Simulation summary

Compound & Case & Functional & Remark & Result \\
\hline
Si$_2$N$_2$O/Si(001) stack & Si atom (bonded to 2 O at 1.62 Å and 2 N at 1.73 to 1.78 Å; 4.2 Å into the amorphous Si2N2O from the interface) in a stack & r2SCAN ΔSCF on HSE06 geometries & atoms' shifts narrowly missed their lab check; one small model of the interface; the frozen core made Si's shifts 12% too large in test molecules; includes this model's interface dipole & Si 2p XPS peak shift towards higher binding energy from the average position inside the elemental silicon 3.34 eV \\
isolated slab with 6 metal-atom layers built from bulk P21/c HfO$_2$ in the (001) orientation & with 2 × (O replaced by NH) on each face per 26 Å² cell & HSE06 on r2SCAN+rVV10 geometries & this method missed its lab check; sensitive to the arrangement of H; the k-mesh can miss a band edge & average bulk-referenced IP of the two surfaces 6.46 eV \\